We ran r2SCAN on Ca₅Pd₂Si [I4/mcm] and found that its volume is 26.4 Å³ per atom.